When an O atom (bonded to 1 In and 2 Ga; 2.74 Å from the defect) at an O vacancy holding two H (charge 0; as two H on metals; the missing O was bonded to 2 In, 1 Ga and 1 Zn; nearest metals Ga at 1.8 Å, In at 2.2 Å, In at 2.3 Å, Zn at 2.3 Å and In at 3.6 Å) in InGaZnO4 quenched into the amorphous state at 270 K ps⁻¹ is calculated with LAK on r2SCAN geometries (remark: such values missed their lab check; a learned potential made the glass), the quadrupole coupling C_Q of ¹⁷O is 4.10 MHz.